* (100) tetragonal Al5Ni2Ti surface (I4/mmm, tetragonal), 7.8 Å thick layer: DFT (LDA) vacuum work function 4.6 eV
* (10-10) hexagonal AlAgY surface (P-62m, hexagonal), 6.2 Å thick layer: DFT-r2SCAN vacuum work function 3.0 eV
* (010) orthorhombic Ga5Co6Fe surface (Cmmm, orthorhombic), 6.0 Å thick layer: DFT-HSE06 (remark: doubtful: the cells may be in different spin or electronic states, so their differences needn't come from the stated change) vacuum work function 4.7 eV
* (10-10) trigonal Hf4CN3 surface (P-3m1, trigonal), 10.9 Å thick layer: r2SCAN+D3(BJ)-ATM vacuum work function 3.6 eV